Formula & Symmetry & Case & expt. & Functional & Remark & Result \\
\hline
AlCo2ZrY & No. 44 & - & - & DFT-r2SCAN & - & a-axis lattice constant 4.033 Å; lattice parameter b 5.332 Å; unit-cell parameter c 7.887 Å; ρ 6.363 g/cc; mean nearest-neighbour (NN) spacing 2.553 Å; average distance between Co and its 10 nearest neighbours 2.723 Å \\
ZnCdGa2O5 & R3m & 1 + 1 superlattice & - & MACE-MPA-0 (machine-learned potential) & - & bulk modulus B_0 139 GPa \\
PtCo3 & No. 59 & - & - & PET-OMat-S (machine-learned potential) & - & bulk modulus B_0 112 GPa \\
FeCo2Ni2 & P4/n & 2 + 2 superlattice & - & DFT-PBEsol & - & cell volume per atom 10.5 Å^3/atom \\
Ni2PtPdGe2 & No. 99 & superlattice with 1/1 periodicity & - & DFT-r2SCAN & - & ρ 11.53 g/cc; mean nearest-neighbour (NN) spacing 2.391 Å; a-axis lattice constant 3.625 Å; unit-cell parameter c 6.181 Å; average distance between Pd and its 13 nearest neighbours 2.843 Å; average distance between Pt and its 13 nearest neighbours 2.840 Å \\
NiAu2Li2 & No. 59 & superlattice with 2/2 periodicity & - & DFT (LDA) & doubtful & highest spin moment of any atom 0.005 Bohr magnetons \\
MoCrNbTaC2 & No. 156 & superlattice with 2/2 periodicity & - & DFT-PBEsol & - & cell volume per atom 12.3 Å^3/atom \\
Rh2IrCoMo2Ta2 & No. 47 & superlattice with 1/1 periodicity & - & DFT-r2SCAN & - & enthalpy of formation -0.27 eV atom⁻¹ \\
MgP2 & I4122 & - & - & MACE-MPA-0 (machine-learned potential) & - & second-order elastic constant C44 18.77 GPa; ω_max(Γ) of the simulation cell 347.9 cm^-1; VRH Poisson's ratio 0.371 \\
CuLiSrO2 & No. 115 & superlattice with 2/2 periodicity & - & DFT-PBEsol & - & cell volume per atom 13.9 Å^3/atom \\
niobium disulphide & No. 194 & - & NbS2 (phase not stated): formation enthalpy = -356 kJ/mol (298.15 K) & HSE06+D3(BJ) & - & enthalpy of formation -1.26 eV atom⁻¹ \\
Zn2NiCuGe & No. 10 & superlattice with 1/1 periodicity & - & DFT-r2SCAN & - & cell volume per atom 13.9 Å^3/atom \\